With one-shot HSE06 on r²SCAN+rVV10 orbitals and geometries, we obtain for a freestanding (111)-oriented ZrO$_2$ thin film 5 cation layers thick, cut from the ferroelectric orthorhombic Pca2_1 phase (polar axis along c, each face with 1 extra O in peroxide form per 46 Å² surface cell) (remark: this method missed its lab check; it may have no barrier to the lower form; only metastable; the k-mesh can miss a band edge) a bulk-referenced ionization potential of the positively polarized surface of 7.28 eV and an E$_{vac}$ − E$_{VBM}$(bulk) at the negative polar surface of 9.15 eV. With HSE06 on r²SCAN+rVV10 geometries, we obtain for a freestanding (001)-oriented Hf$_{0.5}$Zr$_{0.5}$O$_2$ thin film 6 cation layers thick, cut from the ferroelectric orthorhombic Pca2_1 phase (polar axis c, Hf and Zr in alternate planes, at -1.5% biaxial strain, bare, faces named by its polarization as cut) (remark: not checked against measurements; the film left that phase as it relaxed, and what it became depends on the search; the k-mesh can miss a band edge) an ionization energy (IE) of the surface toward which the polarization points of 8.19 eV, an ionization potential (IP) of the negative polar face of 8.19 eV, a χ (P⁺ surface) of 2.88 eV, an electron affinity (EA) on the face with negative polarisation charge of 2.89 eV and a calculated bandgap energy (counting any surface states) of 5.31 eV. Calculations on a free-standing (100) slab of tetragonal (P42/nmc) HfO$_2$ with 5 cation layers (bare slab, Miller indices for a 3.6 × 3.6 × 5.2 Å cell) with HSE06 on r²SCAN+rVV10 geometries (remark: not checked against measurements; the k-mesh can miss a band edge) yield an energy from the valence band maximum to the vacuum level (average of both surfaces) of 6.07 eV, an electron affinity χ (two-surface average) of 1.43 eV and a calculated bandgap energy (counting any surface states) of 4.63 eV. Calculations on a free-standing (01-11) film of 6 cation layers cut from hexagonal (P-3m1) La2O3 (indexed on a 3.9 × 3.9 × 6.1 Å cell, 2×1 cell, with 3 × (O replaced by NH) on each face per 55 Å² cell) with one-shot HSE06 on r²SCAN+rVV10 orbitals and geometries (remark: this method missed its lab check; sensitive to the arrangement of H; the k-mesh can miss a band edge) yield an IE from the bulk valence band edge (two-face mean) of 5.91 eV.